Calculations on PdNiAuIn (Pmmm) with r2SCAN (remark: doubtful) yield an avg. Fermi velocity v_F of 4.438 10⁵ m/s.